{"compound": "RuRh", "space_group": "C2, #5", "system": "(010) plane strained biaxially by +1%", "method": "r²SCAN", "longest Ru bond length in the first coordination shell [Å]": 2.744, "strain component in the direction normal to (010) [%]": -0.669}
{"compound": "RuO4", "space_group": "C2/c", "system": "+1.5% biaxial strain in the (100) plane", "method": "r²SCAN+D3(BJ)", "longest Ru bond length in the first coordination shell [Å]": 1.689, "strain component in the direction normal to (100) [%]": -0.913}
{"compound": "RuCoPtAg", "space_group": "Pmmm", "system": "at 1.5 GPa", "method": "GGA-PBEsol", "longest Ru bond length in the first coordination shell [Å]": 2.735, "volume change [%]": -0.777}
{"compound": "RuAsP", "space_group": "Pmn21, #31", "system": "-2.25% [001] uniaxial strain", "method": "GGA-PBE", "longest Ru bond length in the first coordination shell [Å]": 2.515}